Simulation summary

Formula & Space group & Case & Theory & Remark & E$_{form}$ [eV per atom] & measured \\
\hline
TiPt$_2$S$_3$Se$_3$ & R3 & - & PBEsol & doubtful: it includes the strain energy of another functional's geometry & -0.64 & - \\
LiGe$_2$P$_3$ & Cc & - & optPBE-vdW & - & -0.20 & - \\
Re$_2$Co$_3$Zn & P-3m1 & - & SevenNet-0 (machine-learned potential) & doubtful: this method may have relaxed the cell to another structure than the given one & 0.06 & - \\
V3Mn4Ge & R-3m & - & MACE-MPA-0 (machine-learned potential) & - & -0.34 & - \\
Cs2AuI3Br2 & P-1 & - & PBEsol & - & -1.08 & - \\
AgAuGa$_2$S$_4$ & P222$_1$ & - & HSE06 & doubtful: it includes the strain energy of another functional's geometry & -0.53 & - \\
Sn$_5$Ge$_3$O$_8$ & P4mm & P4mm chemical order, 17% hetero-pairs & rev-vdW-DF2 & - & -1.35 & - \\
Co4NiPt3 & Cm & - & MACE-MPA-0 (machine-learned potential) & - & -0.04 & - \\
Ni$_2$Cu$_7$Sn$_3$ & Imm2 & - & PBEsol & - & -0.05 & - \\
TaNb2W4Mo & R-3m & - & LDA & doubtful: it includes the strain energy of another functional's geometry & -0.05 & - \\
Nb$_5$Mn$_4$Ru & P4/mmm & - & SevenNet-0 (machine-learned potential) & - & -0.16 & - \\
Lu$_2$In$_2$SeS$_5$ & Cm & - & optB88-vdW & doubtful: it includes the strain energy of another functional's geometry & -1.42 & - \\
Cr6SnP & Pm-3 & - & vdW-DF-cx & - & 0.01 & - \\
Sc4Ni3In & R-3m & - & AM05 & doubtful: it includes the strain energy of another functional's geometry & -0.43 & - \\
In2Al3Ga3P6Sb2 & Cm & - & SevenNet-0 (machine-learned potential) & - & -0.32 & - \\
MgGe$_{12}$ & - & two-dimensional crystal & PET-OMat-S (machine-learned potential) & - & 0.51 & - \\
InBiS$_2$ & C2/m & - & PET-OMat-S (machine-learned potential) & - & -0.39 & - \\
CoNiW$_2$P$_4$ & P-3m1 & - & r2SCAN & - & -0.51 & - \\
Pt$_2$NiGe & Fmmm & - & PBEsol & - & -0.37 & - \\
MoIr & Pm-3m & - & PBEsol & - & 0.34 & - \\
NiO$_2$F & C222$_1$ & - & optB86b-vdW & doubtful: it includes the strain energy of another functional's geometry & -0.89 & - \\
La$_6$CoSn$_2$ & P-62m & - & AM05 & doubtful: it includes the strain energy of another functional's geometry & -0.43 & - \\
MgY$_2$O$_4$ & Cmce & - & MS1 & - & -3.35 & - \\
B2CS & I-42d & - & mBEEF & - & -0.23 & - \\
YTaNi2Sn2 & R3m & - & r2SCAN & - & -0.53 & - \\
BaP & P-6m2 & - & r2SCAN & - & -1.16 & - \\
SrCa$_2$In$_2$As$_4$ & P1 & P1 ordering & PBEsol+D3 & doubtful: it includes the strain energy of another functional's geometry & -0.87 & - \\
Ba2CoAuN & P4/mmm & - & LDA & doubtful: it includes the strain energy of another functional's geometry & -0.65 & - \\
Sn3Cd4SeTe6 & C2/m & - & PET-OMat-S (machine-learned potential) & - & -0.31 & - \\
RuNiPt$_5$Al & Pmm2 & - & SevenNet-l3i5 (machine-learned potential) & - & -0.28 & - \\
Li$_4$UO$_5$ & I4/m & - & r2SCAN & - & -2.71 & formation enthalpy = -2639.4 kJ/mol, or -2.7356 eV/atom (298.15 K, solution calorimetry) \\
BiHf$_5$N$_4$ & C2/m & - & r2SCAN & - & -1.35 & - \\